First-principles data

Compound  System  Method  Remark  Result
amorphous oxide of Ga and Zn in the atomic ratio 1:1  Ga atom (bonded to 4 O; 3.87 Å from the defect) at an O vacancy holding two H (charge 0; as two H on metals; the missing O was bonded to 2 Ga and 1 Zn; nearest metals Ga at 1.8 Å, Zn at 2.0 Å, Zn at 3.0 Å, Zn at 3.1 Å and Ga at 3.2 Å)  DFT (r2SCAN)  such values missed their lab check; a learned potential made the glass; includes a lasting rearrangement of the glass  quadrupole coupling C_Q of ⁷¹Ga 12.8 MHz; field-gradient asymmetry η 0.74
amorphous oxide of In and Ga in the atomic ratio 1:5  Ga atom (bonded to 4 O; to 5 O without the defect; 2.30 Å from the defect) at an O vacancy (charge 0; the missing O was bonded to 3 Ga; nearest metals Ga at 1.5 Å, Ga at 1.6 Å, Ga at 2.3 Å, In at 3.5 Å and Ga at 3.7 Å)  LAK on r2SCAN geometries  such values missed their lab check; a learned potential made the glass  quadrupole coupling C_Q of ⁷¹Ga 23.8 MHz
amorphous oxide of In and Ga in the atomic ratio 3:1  Ga atom (bonded to 6 O; 3.88 Å from the defect) at an O vacancy holding two H (charge 0; as two H on metals; the missing O was bonded to 4 In; nearest metals In at 2.2 Å, In at 2.2 Å, In at 2.2 Å, In at 2.4 Å and In at 3.7 Å)  DFT (r2SCAN)  such values missed their lab check; a learned potential made the glass  quadrupole coupling C_Q of ⁷¹Ga 13.1 MHz; field-gradient asymmetry η 0.53
amorphous oxide of Ga and Zn in the atomic ratio 5:1  Ga atom (with a share of the trapped electrons; neighbours O at 1.90, 1.90 and 2.05 Å; nearest metal Ga at 2.55 Å; 1.69 Å from the defect) at an O vacancy (charge 0; the missing O was bonded to 3 Ga; nearest metals Ga at 1.5 Å, Ga at 1.7 Å, Ga at 2.9 Å, Ga at 3.0 Å and Zn at 3.5 Å)  DFT (r2SCAN)  such values missed their lab check; a learned potential made the glass  quadrupole coupling C_Q of ⁷¹Ga 25.5 MHz; field-gradient asymmetry η 0.84
amorphous oxide of Ga and Zn in the atomic ratio 2:1  Ga atom (bonded to 4 O; 2.35 Å from the defect) at interstitial H (charge +1; as a hydroxyl; nearest metals Ga at 2.3 Å, Ga at 2.5 Å, Ga at 2.5 Å, Ga at 2.7 Å and Zn at 2.8 Å)  HSE06 on r2SCAN geometries  such values missed their lab check; a learned potential made the glass; includes a lasting rearrangement of the glass  quadrupole coupling C_Q of ⁷¹Ga -16.5 MHz
amorphous InGaZnO_x (In/Ga/Zn molar ratio 3/2/1)  Ga atom (bonded to 4 O; 3.39 Å from the defect) at an O vacancy (charge 0; the missing O was bonded to 1 Ga and 3 Zn; nearest metals Zn at 1.6 Å, Ga at 1.7 Å, Zn at 2.3 Å, Zn at 2.5 Å and In at 3.2 Å)  DFT (r2SCAN)  such values missed their lab check; a learned potential made the glass  quadrupole coupling C_Q of ⁷¹Ga 19.5 MHz; field-gradient asymmetry η 0.56
amorphous InGaZnO_x (In/Ga/Zn molar ratio 1/3/6)  Ga atom (bonded to 4 O; 3.56 Å from the defect) at an O vacancy holding two H (charge 0; as two H on metals; the missing O was bonded to 1 Ga and 3 Zn; nearest metals Ga at 1.6 Å, Zn at 2.1 Å, Zn at 2.2 Å, Zn at 2.7 Å and Zn at 3.4 Å)  LAK on r2SCAN geometries  such values missed their lab check; a learned potential made the glass; the sign means little, as η is near 1  quadrupole coupling C_Q of ⁷¹Ga -14.6 MHz
amorphous oxide of In and Ga in the atomic ratio 2:1  Ga atom (bonded to 5 O; 3.36 Å from the defect) at an O vacancy holding one H (charge +1; as H on metal; the missing O was bonded to 2 In and 1 Ga; nearest metals Ga at 1.9 Å, In at 2.3 Å, In at 2.6 Å, In at 3.2 Å and In at 3.4 Å)  DFT (r2SCAN)  such values missed their lab check; a learned potential made the glass  quadrupole coupling C_Q of ⁷¹Ga -12.4 MHz; field-gradient asymmetry η 0.68
amorphous oxide of Ga and Zn in the atomic ratio 1:5  Ga atom (bonded to 4 O and 1 H; to 4 O without the defect; 1.84 Å from the defect) at an O vacancy holding one H (charge -1; as H on metal; the missing O was bonded to 1 Ga and 3 Zn; nearest metals Ga at 1.6 Å, Zn at 1.8 Å, Zn at 2.1 Å, Zn at 2.7 Å and Ga at 3.2 Å)  DFT (r2SCAN)  such values missed their lab check; a learned potential made the glass; metals trap two of the electrons, and in HSE06 such forms are almost never as stable as charge +1  quadrupole coupling C_Q of ⁷¹Ga -6.1 MHz; field-gradient asymmetry η 0.65
amorphous In-Ga oxide (In:Ga = 1:2)  Ga atom (bonded to 4 O at 1.83 to 1.94 Å), defect-free, quenched sample 5  r2SCAN with semicore states  such values missed their lab check; a learned potential made the glass  quadrupole coupling C_Q of ⁷¹Ga -23.0 MHz
amorphous InGaZnO4 of low density (5.53 g/cm³)  Ga atom (bonded to 4 O; 3.93 Å from the defect) at an O vacancy with one H 3.2 Å away (charge -1; as H on metal; the missing O was bonded to 3 In and 1 Ga; the metals nearest to the vacant site are Zn at 1.4 Å, In at 1.8 Å, In at 2.3 Å, Ga at 3.0 Å and Ga at 3.5 Å)  HSE06 on r2SCAN geometries  such values missed their lab check; a learned potential made the glass; metals trap two of the electrons, and in HSE06 such forms are almost never as stable as charge +1; includes a lasting rearrangement of the glass  quadrupole coupling C_Q of ⁷¹Ga 19.7 MHz
amorphous InGaZnO_x (In/Ga/Zn molar ratio 1/4/1)  Ga atom (bonded to 4 O; 2.63 Å from the defect) at interstitial H (charge -1; as H on metal; nearest metals Ga at 1.7 Å, Zn at 1.9 Å, Ga at 2.5 Å, Ga at 2.6 Å and Ga at 3.2 Å)  HSE06 on r2SCAN geometries  such values missed their lab check; a learned potential made the glass; usually not the lowest form at this charge  quadrupole coupling C_Q of ⁷¹Ga 13.6 MHz
amorphous oxide of Ga and Zn in the atomic ratio 1:2  Ga atom (with a share of the trapped electrons; neighbours O at 1.90, 1.94 and 1.97 Å; nearest metal Zn at 2.40 Å; 1.92 Å from the defect) at an O vacancy holding one H (charge -1; as H on metal; the missing O was bonded to 2 Ga and 1 Zn; nearest metals Zn at 1.8 Å, Ga at 1.9 Å, Ga at 2.1 Å, Zn at 2.7 Å and Ga at 3.4 Å)  LAK on r2SCAN geometries  such values missed their lab check; a learned potential made the glass; metals trap two of the electrons, and in HSE06 such forms are almost never as stable as charge +1  quadrupole coupling C_Q of ⁷¹Ga -28.8 MHz; field-gradient asymmetry η 0.25
amorphous InGaZnO_x (In/Ga/Zn molar ratio 1/3/2)  Ga atom (bonded to 4 O; 3.67 Å from the defect) at an O vacancy holding one H (charge +1; as H on metal; the missing O was bonded to 1 Ga and 3 Zn; nearest metals Zn at 1.9 Å, Zn at 1.9 Å, Ga at 2.4 Å, Zn at 3.0 Å and Ga at 3.4 Å)  DFT (r2SCAN)  such values missed their lab check; a learned potential made the glass  quadrupole coupling C_Q of ⁷¹Ga -20.7 MHz; field-gradient asymmetry η 0.89
amorphous In-Ga-Zn oxide (In:Ga:Zn = 1:2:1)  Ga atom (bonded to 5 O at 1.87 to 2.18 Å), defect-free, quenched sample 5  LAK on r2SCAN geometries  such values missed their lab check; a learned potential made the glass  quadrupole coupling C_Q of ⁷¹Ga 8.9 MHz
amorphous In-Ga oxide (In:Ga = 1:1)  Ga atom (with a share of the trapped electrons; neighbours O at 1.89, 1.89, 2.02 and 2.16 Å; nearest metal In at 2.72 Å; 1.71 Å from the defect) at an O vacancy holding one H (charge -1; as H on metal; the missing O was bonded to 1 In and 3 Ga; nearest metals In at 1.5 Å, Ga at 1.7 Å, Ga at 2.1 Å, Ga at 2.7 Å and Ga at 3.0 Å)  DFT (r2SCAN)  such values missed their lab check; a learned potential made the glass; metals trap two of the electrons, and in HSE06 such forms are almost never as stable as charge +1; includes a lasting rearrangement of the glass  quadrupole coupling C_Q of ⁷¹Ga -17.7 MHz; field-gradient asymmetry η 0.69
amorphous InGaZnO_x (In/Ga/Zn molar ratio 1/1/4)  Ga atom (bonded to 4 O; 3.70 Å from the defect) at an O vacancy (charge 0; the missing O was bonded to 3 Zn; nearest metals Zn at 1.6 Å, Zn at 1.7 Å, Zn at 2.1 Å, Zn at 3.0 Å and Zn at 3.0 Å)  LAK on r2SCAN geometries  such values missed their lab check; a learned potential made the glass  quadrupole coupling C_Q of ⁷¹Ga -14.3 MHz
amorphous InGaZnO_x (In/Ga/Zn molar ratio 2/3/1)  Ga atom (bonded to 5 O; 3.83 Å from the defect) at an O vacancy with one H 2.5 Å away (charge -1; as H on metal; the missing O was bonded to 2 Ga and 1 Zn; the metals nearest to the vacant site are Ga at 1.4 Å, Zn at 1.6 Å, Ga at 2.9 Å, Ga at 3.4 Å and Zn at 3.4 Å)  DFT (r2SCAN)  such values missed their lab check; a learned potential made the glass; metals trap two of the electrons, and in HSE06 such forms are almost never as stable as charge +1  quadrupole coupling C_Q of ⁷¹Ga -12.1 MHz; field-gradient asymmetry η 0.69
amorphous In-Ga-Zn oxide (In:Ga:Zn = 3:1:1)  Ga atom (with a share of the trapped electrons; neighbours O at 1.83, 1.86 and 1.86 Å; nearest metal In at 2.76 Å; 1.73 Å from the defect) at an O vacancy (charge 0; the missing O was bonded to 2 In and 1 Ga; nearest metals In at 1.6 Å, Ga at 1.7 Å, In at 2.2 Å, In at 3.1 Å and Zn at 3.5 Å)  HSE06 on r2SCAN geometries  such values missed their lab check; a learned potential made the glass  quadrupole coupling C_Q of ⁷¹Ga 12.4 MHz; field-gradient asymmetry η 0.32
amorphous Ga2O3  Ga atom (bonded to 5 O; 3.19 Å from the defect) at interstitial H (charge -1; as H on metal; nearest metals Ga at 1.6 Å, Ga at 2.5 Å, Ga at 3.0 Å, Ga at 3.2 Å and Ga at 3.3 Å)  DFT (r2SCAN)  such values missed their lab check; a learned potential made the glass; usually not the lowest form at this charge; includes a lasting rearrangement of the glass  quadrupole coupling C_Q of ⁷¹Ga 16.5 MHz; field-gradient asymmetry η 0.66
amorphous In-Ga-Zn oxide (In:Ga:Zn = 2:1:2)  Ga atom (bonded to 5 O at 1.91 to 2.00 Å), defect-free, quenched sample 7  LAK on r2SCAN geometries  such values missed their lab check; a learned potential made the glass  quadrupole coupling C_Q of ⁷¹Ga 17.1 MHz
amorphous InGaZnO_x (In/Ga/Zn molar ratio 1/1/2)  Ga atom (bonded to 4 O at 1.82 to 1.85 Å), sample 8, generated by quenching, no defect introduced  LAK on r2SCAN geometries  such values missed their lab check; a learned potential made the glass  quadrupole coupling C_Q of ⁷¹Ga -8.7 MHz